Simulation summary

- amorphous Si77Al12P11 oxide: r2SCAN+rVV10 (remark: a learned potential made the glass) density 2.255 g cm⁻³, elastic modulus 68.676 GPa, average cation coordination 4.005, mean bond length 1.624 Å, formation energy -2.908 eV per atom